DFT results

| crystal | symmetry | theory | calculated smallest valence-to-conduction band separation at the same k-point [eV] |
|---|---|---|---|
| celestine (SrSO₄) | Pnma | GGA-PBEsol | 6.15 |